Simulation summary

* La2Co3Si5 [Ibam]: r2SCAN meta-GGA avg. Bader charge (La) 1.46 e, avg. Bader charge (Co) -0.60 e, avg. Bader charge (Si) -0.23 e
* MgAu4 [Imma]: r2SCAN meta-GGA avg. Bader charge (Mg) 1.65 e, avg. Bader charge (Au) -0.41 e
* Co8Pt3 [C2/m]: r2SCAN meta-GGA avg. Bader charge (Co) 0.32 e, avg. Bader charge (Pt) -0.86 e
* Na3Bi2SbS6 [C2/m]: r2SCAN meta-GGA avg. Bader charge (Na) 0.86 e, avg. Bader charge (Bi) 1.38 e, avg. Bader charge (Sb) 1.30 e, avg. Bader charge (S) -1.11 e
* Sc6Se5S [C2/m]: r2SCAN meta-GGA avg. Bader charge (Sc) 1.57 e, avg. Bader charge (Se) -1.47 e, avg. Bader charge (S) -2.11 e
* C11H10F2O2 [P-1]: r2SCAN+rVV10 avg. Bader charge (C) 0.25 e, avg. Bader charge (H) 0.11 e, avg. Bader charge (O) -1.25 e, avg. Bader charge (F) -0.68 e
* EuPd2Pt3 [P6/mmm]: r2SCAN meta-GGA avg. Bader charge (Eu) 1.55 e, avg. Bader charge (Pd) -0.16 e, avg. Bader charge (Pt) -0.41 e
* Sr2CaBiN [P4/mmm]: r2SCAN+rVV10 avg. Bader charge (Sr) 1.35 e, avg. Bader charge (Ca) 1.39 e, avg. Bader charge (Bi) -2.04 e, avg. Bader charge (N) -2.05 e
* K4UNp3S8 [R-3m]: r2SCAN+rVV10 avg. Bader charge (K) 0.80 e, avg. Bader charge (U) 1.95 e, avg. Bader charge (Np) 1.86 e, avg. Bader charge (S) -1.34 e
* RhIr3ZnB3 [Pmmm]: r2SCAN meta-GGA avg. Bader charge (Rh) -0.32 e, avg. Bader charge (Ir) -0.33 e, avg. Bader charge (Zn) 0.54 e, avg. Bader charge (B) 0.26 e
* Bi3SiS6 [Cmc21]: r2SCAN+rVV10 avg. Bader charge (Bi) 1.31 e, avg. Bader charge (Si) 2.65 e, avg. Bader charge (S) -1.09 e
* CuHg2AlS4 [I-4]: r2SCAN meta-GGA avg. Bader charge (Cu) 0.55 e, avg. Bader charge (Hg) 0.59 e, avg. Bader charge (Al) 2.33 e, avg. Bader charge (S) -1.02 e
* Sr2Ag4InSn3 [P-4m2]: r2SCAN meta-GGA avg. Bader charge (Sr) 1.42 e, avg. Bader charge (Ag) -0.57 e, avg. Bader charge (In) 0.09 e, avg. Bader charge (Sn) -0.22 e
* CeSiBO5 [P31]: r2SCAN+U avg. Bader charge (Ce) 2.28 e, avg. Bader charge (Si) 3.31 e, avg. Bader charge (B) 2.44 e, avg. Bader charge (O) -1.61 e
* LiSnF5 [C2/c]: r2SCAN meta-GGA avg. Bader charge (Li) 0.92 e, avg. Bader charge (Sn) 2.87 e, avg. Bader charge (F) -0.76 e
* HfS2 [Fd-3m]: r2SCAN meta-GGA avg. Bader charge (Hf) 2.25 e, avg. Bader charge (S) -1.13 e
* Li2Mn2OF6 [P-1]: r2SCAN+U avg. Bader charge (Li) 0.92 e, avg. Bader charge (Mn) 1.96 e, avg. Bader charge (O) -1.11 e, avg. Bader charge (F) -0.78 e
* Ca3ThPu2N6 [C2/m]: r2SCAN meta-GGA avg. Bader charge (Ca) 1.46 e, avg. Bader charge (Th) 2.31 e, avg. Bader charge (Pu) 2.00 e, avg. Bader charge (N) -1.78 e
* MgHf4Co5 [P4/mmm]: r2SCAN meta-GGA avg. Bader charge (Mg) 1.55 e, avg. Bader charge (Hf) 1.37 e, avg. Bader charge (Co) -1.41 e
* CrFeSb4 [P2/m]: r2SCAN meta-GGA avg. Bader charge (Cr) 0.71 e, avg. Bader charge (Fe) 0.12 e, avg. Bader charge (Sb) -0.21 e
* Sr4Ca3Pt2 [C2/m]: r2SCAN meta-GGA avg. Bader charge (Sr) 0.86 e, avg. Bader charge (Ca) 0.56 e, avg. Bader charge (Pt) -2.58 e
* YScAg2 [Fm-3m]: r2SCAN meta-GGA avg. Bader charge (Y) 1.63 e, avg. Bader charge (Sc) 1.49 e, avg. Bader charge (Ag) -1.56 e
* FeNiIr2 [I-4m2]: r2SCAN meta-GGA avg. Bader charge (Fe) 0.77 e, avg. Bader charge (Ni) 0.17 e, avg. Bader charge (Ir) -0.47 e
* Ag(BF4)F [P4/n]: r2SCAN meta-GGA avg. Bader charge (Ag) 1.36 e, avg. Bader charge (B) 2.52 e, avg. Bader charge (F) -0.78 e